* gaseous SiF3(OSiMe3), name: trifluoro(trimethylsiloxy)silane: ωB97M-V//ωB97X-D3(BJ) C 2p share of the orbital emptied by vertical ionization 60 %, O 2p share of the orbital emptied by vertical ionization 14 %, Si 3p share of the orbital emptied by vertical ionization 12 %, H 1s share of the orbital emptied by vertical ionization 7 %, root-mean-square radius of the orbital emptied by vertical ionization 1.9 Å
* gaseous BMe2(OAc), name: (acetato)dimethylborane: ωB97M-V//ωB97X-D3(BJ) C 2p share of the orbital emptied by vertical ionization 65 %, B 2p share of the orbital emptied by vertical ionization 16 %, H 1s share of the orbital emptied by vertical ionization 10 %, root-mean-square radius of the orbital emptied by vertical ionization 1.8 Å
* gaseous Zr(allyl)Cl3, name: (allyl)trichlorozirconium: ωB97M-V//ωB97X-D3(BJ) C 2p share of the orbital emptied by vertical ionization 67 %, Zr 4d share of the orbital emptied by vertical ionization 15 %, Cl 3p share of the orbital emptied by vertical ionization 15 %, root-mean-square radius of the orbital emptied by vertical ionization 2.0 Å
* gaseous AlMe2F, name: fluorodimethylaluminium: ωB97M-V//ωB97X-D3(BJ) C 2p share of the orbital emptied by vertical ionization 77 %, Al 3p share of the orbital emptied by vertical ionization 7 %, H 1s share of the orbital emptied by vertical ionization 5 %, C 2s share of the orbital emptied by vertical ionization 4 %, root-mean-square radius of the orbital emptied by vertical ionization 1.9 Å
* gaseous IrCp(CO)(py), name: carbonyl(cyclopentadienyl)(pyridine)iridium: ωB97M-V//ωB97X-D3(BJ) C 2p share of the orbital emptied by vertical ionization 46 %, Ir 5d share of the orbital emptied by vertical ionization 44 %, O 2p share of the orbital emptied by vertical ionization 6 %, root-mean-square radius of the orbital emptied by vertical ionization 2.0 Å
* gaseous Hf(tBu)Cl3, name: (tert-butyl)trichlorohafnium: ωB97M-V//ωB97X-D3(BJ) C 2p share of the orbital emptied by vertical ionization 54 %, H 1s share of the orbital emptied by vertical ionization 17 %, Hf 5d share of the orbital emptied by vertical ionization 17 %, root-mean-square radius of the orbital emptied by vertical ionization 1.8 Å
* gaseous n-C6H14, name: hexane: ωB97M-V//ωB97X-D3(BJ) C 2p share of the orbital emptied by vertical ionization 89 %, H 1s share of the orbital emptied by vertical ionization 9 %, root-mean-square radius of the orbital emptied by vertical ionization 2.4 Å
* gaseous Ti(MeCp)Cl3, name: trichloro(methylcyclopentadienyl)titanium: ωB97M-V//ωB97X-D3(BJ) C 2p share of the orbital emptied by vertical ionization 64 %, Cl 3p share of the orbital emptied by vertical ionization 21 %, Ti 3d share of the orbital emptied by vertical ionization 10 %, root-mean-square radius of the orbital emptied by vertical ionization 2.2 Å
* gaseous Zn(iPr)2, name: diisopropylzinc: ωB97M-V//ωB97X-D3(BJ) C 2p share of the orbital emptied by vertical ionization 74 %, H 1s share of the orbital emptied by vertical ionization 16 %, C 2s share of the orbital emptied by vertical ionization 5 %, share of the orbital emptied by vertical ionization that lies outside the free atoms' occupied shells 4 %, root-mean-square radius of the orbital emptied by vertical ionization 2.4 Å
* gaseous TaCl5(C2H4), name: pentachloro(ethylene)tantalum: ωB97M-V//ωB97X-D3(BJ) C 2p share of the orbital emptied by vertical ionization 52 %, Cl 3p share of the orbital emptied by vertical ionization 45 %, root-mean-square radius of the orbital emptied by vertical ionization 2.3 Å
* gaseous MoMe(CO)3, name: tricarbonyl(methyl)molybdenum: ωB97M-V//ωB97X-D3(BJ) C 2p share of the orbital emptied by vertical ionization 44 %, Mo 4d share of the orbital emptied by vertical ionization 27 %, O 2p share of the orbital emptied by vertical ionization 18 %, root-mean-square radius of the orbital emptied by vertical ionization 2.1 Å